Task: estimate the DFT (LDA) result for the $\mathrm{Nb_{Ta}}$ defect (site 2 of 2) in LaYTa$_{2}$O$_{8}$ (space group P2) (1-in-4 replacement).
Answer: lattice parameter a 5.163 Å, b-axis length 5.483 Å, unit cell dimension c 5.340 Å, average bond length at the dopant site (6 nearest neighbors) 2.013 Å and change in average atomic volume -0.200 %

Task: estimate the DFT (r2SCAN) result for Lu$_{2}$CdS$_{4}$ (space group Fd-3m).
Answer: lattice parameter a 11.08 Å
Experiment gives it a = 11 Å (spinel).

Task: estimate the DFT (r2SCAN) result for Mg$_{3}$SSe$_{2}$ (space group P-3m1).
Answer: lattice parameter a 3.800 Å, unit cell dimension c 9.310 Å, mass per unit volume 3.749 g/cc, average nearest-neighbor distance 2.676 Å and smallest interatomic separation 2.643 Å

Q: What does DFT (PBE) give for the $\mathrm{In_{Sn}}$ defect in ordered Sn$_{0.25}$Si$_{0.75}$C (space group R3m) (1-in-4 replacement)?
A: The lattice parameter a is 3.211 Å, the unit cell dimension c is 32.02 Å, the average bond length at the dopant site (4 nearest neighbors) is 2.149 Å and the change in average atomic volume is -0.186 %.

Q: What does DFT (PBEsol) give for the $\mathrm{Cd_{In}}$ defect in 2H delafossite copper indium oxide (1-in-8 replacement)?
A: The lattice parameter a is 3.317 Å, the unit cell dimension c is 11.56 Å, the average bond length at the dopant site (6 nearest neighbors) is 2.284 Å and the change in average atomic volume is 0.602 %.

Q: What does DFT (PBEsol) give for TiVSi$_{4}$ (space group F222)?
A: The lattice parameter a is 4.664 Å, the b-axis length is 8.059 Å, the unit cell dimension c is 8.408 Å, the mass per unit volume is 4.437 g/cc, the average nearest-neighbor distance is 2.488 Å and the average distance d$_{avg}$ from V to the 10 nearest atoms is 2.617 Å.

Q: What does DFT (PBEsol) give for the $\mathrm{Al_{Ge}}$ defect (next to 3 Ge and 1 Sn) in SnGeSi (space group P3m1) (1-in-8 replacement)?
A: The lattice parameter a is 4.168 Å, the unit cell dimension c is 10.23 Å, the average bond length at the dopant site (4 nearest neighbors) is 2.544 Å and the change in average atomic volume is 0.088 %.

Task: estimate the DFT (PBEsol) result for Cr$_{2}$MnO$_{4}$ (space group I4$_{1}$/amd).
Answer: lattice parameter a 5.901 Å and unit cell dimension c 8.342 Å